First-principles data

amorphous WO3 with 4.1 OH per nm² (a model of tungsten's native oxide), reaction MoCl5 → MoCl4* + Cl* at a full inhibitor layer of (dimethylamino)trimethylsilane (bound by SiMe3(NMe2) + H* → SiC3H9* + C2H7N; 2.7 per nm²), less one molecule per cell,, 1.46 nm² cell; optB88-vdW//r2SCAN+rVV10 (remark: not checked against measurements; one patch of a glass that a learned potential made); reaction energy (from the separated reactants to the adsorbed products): -1.04 eV
PtAl intermetallic (#198), freestanding (100) thin film (t = 1.46 nm), 12 atomic layers, both faces Al/Pt-terminated and cut 0.92 Å above the next Al/Pt layer, 300 K, current along the less conductive in-plane <100> axis; RPBE on rescaled r2SCAN geometries (remark: not checked against measurements); ballistic conductance per width: 4.94 G₀/nm; ballistic conductance per cross-sectional area: 0.258 ×10¹⁵ S/m²; ratio to the bulk's ballistic conductance per area: 1.11; ratio to the bulk's conductivity (at the same constant relaxation time): 1.15
anatase TiO2 with 1 Si for Ti in 8 formula units, (101) film at 0% biaxial strain, space group P-42m, the ideal anatase cell's axes; PBEsol on r2SCAN+rVV10 geometries (remark: not checked against measurements); mean Born effective charge of Ti along a: 6.26 e; mean Born effective charge of Ti along b: 6.26 e; mean Born effective charge of Ti along c: 5.57 e; mean Born effective charge of Si along a: 4.88 e; mean Born effective charge of Si along b: 4.88 e; mean Born effective charge of Si along c: 4.40 e
the gas-phase dissociative ionization e⁻ + MoCl3(OMe) → MoCl3⁺ + OCH3 + 2 e⁻; PBE0-D3(BJ)//ωB97X-D3(BJ) (remark: not checked against measurements); thermochemical threshold energy at 0 K: 12.13 eV
underdense amorphous InGaZnO4 of density 4.75 g/cm³, In atom (bonded to 5 O and 1 H; to 6 O without the defect; 2.12 Å from the defect) at an O vacancy holding two H (charge +2; as one H on metal and a hydroxyl; the missing O was bonded to 2 In, 1 Ga and 1 Zn; nearest metals Ga at 1.9 Å, In at 2.2 Å, In at 2.6 Å, Zn at 2.6 Å and Zn at 3.5 Å); HSE06 on r2SCAN geometries (remark: such values missed their lab check, which had only other elements; a learned potential made the glass); quadrupole coupling C_Q of ¹¹⁵In: 355 MHz
formation of [Ru(NH3)(OH)4(H2O)] and H2O from [Ru(OH)4(H2O)2] and NH3 in aqueous solution; ωB97M-V/C-PCM//B3LYP-D4 with no outer waters (remark: not checked against measurements, and ωB97M-V/SMD's mean absolute error on binding constants is 8.1 log units); log10 of the equilibrium constant at 25 °C: 7.4
copper (111) surface with adsorbed NH3, 0.9 nm² cell; rev-vdW-DF2 (remark: at best metastable in rev-vdW-DF2); mean adsorption energy per adsorbate (negative if bound) (5.5 per nm²): -0.37 eV
atomic H adsorbed on bare NiSi(010), in the setting Pnma, whose b is the shortest axis, coverage 0.89 per nm²; RPBE (remark: not checked against measurements; the thin slab distorts; the surface is metastable, as it has a lower form); adsorption energy (negative if bound): -2.77 eV; adsorption energy (against half a free H2 molecule): -0.48 eV